Simulation summary

Q: What does isotropic Eliashberg theory in r2SCAN give for Ag3SiS4 (Pmn21) (spin-orbit: if heavy)?
A: The superconducting temperature by isotropic Eliashberg theory is 2.9 K.

Q: What does r2SCAN meta-GGA give for Sn4Mn6ScGe2(10-10) (P6/mmm)?
A: The surface energy is 1.0 J/m2.

Q: What does r2SCAN+rVV10 give for cubic Laves phase lanthanum dialuminide (Fd-3m)?
A: The bulk modulus is 71 GPa.
In the lab, LaAl2 (Fd-3m) shows a bulk modulus of 69 GPa.

Q: What does r2SCAN with the coupling to phonons give for Mg6Ca6Ba (Immm)?
A: The Sommerfeld coefficient γ in r2SCAN, with any correction for spin-orbit coupling is 39.50 mJ/(mol K²).